r2SCAN+rVV10//rev-vdW-DF2 gives H–Si bond cleavage in adsorbed SiH on Rh(211), leaving H* and Si* (remark: not checked against measurements; the slab's lower magnetic state isn't used) a reaction energy with each species adsorbed separately of -0.36 eV. r2SCAN+rVV10//rev-vdW-DF2 gives *AlHCl → *AlCl + *H over Ni(111) (remark: this method puts whole depositions too far uphill) a reaction energy with each species adsorbed separately of -0.83 eV. HSE06-D3(BJ)//r2SCAN+rVV10 gives the reaction Mo(MeCp)(CO)2(NO) → Mo(MeCp)(CO)(NO)* + CO (Mo(MeCp)(CO)2(NO) = dicarbonyl(methylcyclopentadienyl)(nitrosyl)molybdenum) on amorphous Al₂O₃ with 7.2×10¹⁴ OH/cm² (1.11 nm² cell) (remark: not checked against measurements; one patch of a glass that a learned potential made; the slab has a lower form) a ΔEr for forming the adsorbed products from the non-interacting reactants of -0.39 eV, an energy of the separated products relative to the separated reactants of -0.17 eV and a byproduct desorption energy, E_des of 0.21 eV. rev-vdW-DF2//r2SCAN+rVV10 predicts that the reaction Si-H* + MoOCl4 → Si-(MoOCl4·H)* on Si(100)-(2×1):H with one H per dimer atom (1.18 nm² cell) (remark: not checked against measurements) has a ΔEr for forming the adsorbed products from the non-interacting reactants of -0.42 eV.